## CrSnS<sub>2</sub> [R-3m]
MACE-MPA-0 (machine-learned potential) results
remark: not the ground state
bulk modulus: 52 GPa